Crystal & Symmetry & System & Functional & Remark & Result \\
\hline
Ga4O7Sr & C2/c, no. 15 & zinc-on-gallium substitution (ZnGa) (site 1 of 2), 1-in-8 replacement & PBEsol & - & net spin moment of the cell 1 μB; largest spin moment on one atom 0.314 μB \\
CuInSe3Sr & P2_1/m, no. 11 & neutral copper vacancy (VCu), periodic cell with 24 atoms & DD-RSH-CAM & doubtful & net spin moment of the cell 0.000 μB; largest spin moment on one atom 0.000 μB \\
AcO3Sc & R-3c, no. 167 & neutral actinium vacancy (VAc), periodic cell with 40 atoms & r²SCAN+D3(BJ)-ATM & - & net spin moment of the cell 3 μB; largest spin moment on one atom 0.225 μB \\
GeH3K & Pm, no. 6 & antimony-on-germanium substitution (SbGe), 1-in-6 replacement & TASK & - & net spin moment of the cell 1 μB; largest spin moment on one atom 0.154 μB \\
Br6CaPb2 & - & neutral lead-on-bromine antisite defect (PbBr) (next to 3 Pb) in a sheet, periodic cell with 27 atoms & r2SCAN & - & net spin moment of the cell 1 μB; largest spin moment on one atom 0.349 μB \\
CdPb6Te7 & I4/mmm, no. 139 & neutral lead vacancy (VPb) (site 3 of 3), periodic cell with 28 atoms & r2SCAN & doubtful: the moment doesn't fit the electron count, so bands are partly filled on this k-mesh & net spin moment of the cell 1.256 μB; largest spin moment on one atom 0.205 μB \\
Cs2O7U2 & C2/m, no. 12 & neutral uranium vacancy (VU), periodic cell with 33 atoms & r2SCAN & doubtful & net spin moment of the cell 2 μB \\
Co2Nb & Fd-3m, no. 227 & chromium-on-niobium substitution (CrNb), 1-in-8 replacement & HSE06 & doubtful & net spin moment of the cell 40.52 μB \\
GeSb2Te4 & R3m, no. 160 & palladium-on-germanium substitution (PdGe), 1-in-7 replacement & HSE06 & - & net spin moment of the cell 2 μB; largest spin moment on one atom 0.560 μB \\
O4SrW & C2/c, no. 15 & gallium-on-tungsten substitution (GaW), 1-in-4 replacement & TASK & - & net spin moment of the cell 3 μB; largest spin moment on one atom 0.696 μB \\
β-Ag2HgI4 & - & neutral mercury-on-silver antisite defect (HgAg) (site 1 of 2), periodic cell with 35 atoms & PBEsol & doubtful & net spin moment of the cell 0.250 μB; largest spin moment on one atom 0.070 μB \\
Cl6Cs2KRh & Fm-3m, no. 225 & barium-on-potassium substitution (BaK), 1-in-4 replacement & r2SCAN & - & net spin moment of the cell 1 μB; largest spin moment on one atom 0.260 μB \\